Simulation summary

## amorphous InGaZnO4 of low density (4.75 g/cm³), O atom (bonded to 2 In and 1 Ga; 2.79 Å from the defect) at interstitial H (charge -1; as H on metal; nearest metals Ga at 1.5 Å, In at 3.0 Å, Ga at 3.2 Å, Ga at 3.4 Å and Ga at 3.5 Å)
HSE06 on r2SCAN geometries results
remark: such values missed their lab check; a learned potential made the glass; usually not the lowest form at this charge
C_Q (e²qQ/h) of ¹⁷O: 5.01 MHz